{"compound": "tetragonal MnGaSi", "space_group": "I4/mmm", "method": "PET-OMat-S (machine-learned potential)", "mean atomic volume [Å^3/atom]": 14}